Calculated properties

Crystal & Symmetry & Case & Method & Result \\
\hline
WO3 & P4/nmm & Au substituting for W, 1 in 8 & r²SCAN & unit cell dimension a 5.374 Å; c-axis length 3.857 Å; average of the 6 shortest interatomic distances from the doping site 1.950 Å; ΔV/V (per-atom volumes) -0.659 % \\
hexagonal CaYPd$_6$ & P-6m2 & neutral Ca-on-Y antisite defect (Ca$_\text{Y}$), supercell of 48 atoms & TM & electronic DOS in a window of about ±0.4 eV centered on the Fermi energy 0.767 states/eV per atom \\